Simulation summary

With TASK, we obtain for BaCaPH (P63mc, #186) a mean electron mass of 1.11 m_e.

With DFT-HSE06, we obtain for MoRu7 (P-6m2, #187) a volume of 13.5 Å³/atom.

Calculations on Ga2SeTe2 (Imm2, #44) (biaxial ε∥ = +2%, (001) plane) with MACE-MPA-0 (machine-learned potential) yield an energy relative to the unstrained cell of 4.079 meV/atom and a mean in-plane stress, positive in tension of 1.039 GPa.

Calculations on BaCa2As2 (P-3m1, #164) with PET-OMAD-S (machine-learned potential) yield a bulk modulus of 36 GPa.

With DFT-HSE06, we obtain for GeSi6C7 (R3m) a computed smallest direct gap of 4.100 eV.

With DFT-PBEsol, we obtain for La4Ni3PtBi4 (P-43m, #215) an energy of formation of -0.77 eV/atom.

With DFT-HSE06, we obtain for La3Bi2S (Immm, #71) a computed band gap of 0.00 eV.

With HSE06+BSE, we obtain for h-BN (P63/mmc) (at 4 GPa) a binding energy of the lowest direct exciton of 0.612 eV, an energy of the lowest bright exciton of 5.314 eV and a refractive index at 589 nm with excitons of 2.231. As measured, BN (hexagonal, P63/mmc) at ambient pressure has an exciton binding energy of 130 meV and a refractive index of 1.8.

Calculations on ordered Sc0.5Al0.5N (P3m1, #156) (ε = -2.25% along [11-20], all other strain components zero) with OFR2 yield a computed band gap of 3.30 eV.

Calculations on SrPb4Se4S (Immm) with DFT-HSE06 yield an energy of formation of -0.93 eV/atom.

Calculations on Na2TaBiO6 (R3, #146) with DFT-HSE06 yield a computed band gap of 2.75 eV.

Calculations on Ta2Mn (I4/mmm, #139) with HSE03+SOC yield a volume of 15.5 Å³/atom.

Calculations on Rh2Cu (I4/mmm) with TM yield a density of states within about 0.2 eV of the Fermi level of 1.423 states/eV per atom and a mean Fermi velocity of 3.198 10⁵ m/s.

With DFT-r2SCAN, we obtain for Sr3La3P3Te2Se (Cm) (remark: doubtful) a mean electron mass of 0.40 m_e.

Calculations on Ba6NaCd2In3 (Immm, #71) with DFT-PBEsol yield a volume of 37.0 Å³/atom.

With DFT-HSE06, we obtain for CaSrSb (I4/mmm, #139) an energy of formation of -0.89 eV/atom.

With AM05, we obtain for V3Zn (Pm-3n) (on the lattice of V3Au) a computed band gap of 0.00 eV.

With DFT-HSE06, we obtain for NbMo3 (Fm-3m, #225) an energy of formation of -0.09 eV/atom.

With DFT-PBEsol, we obtain for Ga6AlAsSb6 (Imm2, #44) (+1% [100] uniaxial strain) (remark: without LO-TO splitting) a top optical phonon of 318 cm-1.

Calculations on CdHg5Te6 (P3m1, #156) with CHGNet 0.3.0 (machine-learned potential) yield a volume of 36.8 Å³/atom.

With PBEsol+U+SOC, we obtain for BaSr2CoSi2O8 (P-3m1) a net moment of 0.21 μB/atom.

With DFT-HSE06, we obtain for SrRuHgH6 (R3m, #160) a density of 6.394 g/cm³, a mean distance to the nearest neighbour of 1.840 Å, a lattice constant a of 5.003 Å, a lattice constant c of 14.21 Å and a mean distance from the Hg site to its 9 nearest neighbours of 2.462 Å.

Calculations on Pt3TeS5 (Cm, #8) (+3% [010] uniaxial strain) with rVV10 yield a density of states within about 0.2 eV of the Fermi level of 0.153 states/eV per atom, an energy relative to the unstrained cell of 7.351 meV/atom and a uniaxial stress, positive in tension of 3.846 GPa.

Calculations on BePbSSe (R3m, #160) with DFT-HSE06 yield a computed smallest direct gap of 2.818 eV.

With DFT-HSE06, we obtain for Cs3SO4F (P-43m) (remark: without LO-TO splitting) a top optical phonon of 1090 cm-1.

With DFT-r2SCAN, we obtain for Na3LiZr2Se6 (C2/m, #12) an energy of formation of -1.54 eV/atom.

Calculations on TiNbO4 (I-4m2, #119) with DFT-HSE06 yield a density of states within about 0.4 eV of the Fermi level of 0.142 states/eV per atom, a spin polarisation near the Fermi level of 65.62 % and a largest spin moment on one atom of 0.629 μB.

Calculations on AgCu2AlS4 (I-42m) with PET-OMat-S (machine-learned potential) yield an elastic constant C44 of 21.70 GPa and a Poisson's ratio (Hill average) of 0.397.

Calculations on LaZn3Ga (I4mm, #107) with PBEsol+D3(BJ)+SOC yield a density of states within about 0.2 eV of the Fermi level of 0.416 states/eV per atom.

Calculations on YNiCu (P-6m2, #187) with BEEF-vdW yield a bulk modulus of 88 GPa.

Calculations on MgNaAgSnS4 (I-4) with DFT (LDA) yield a volume of 23.5 Å³/atom.

With DFT-r2SCAN, we obtain for LaSeF (R-3m) a volume of 25.3 Å³/atom.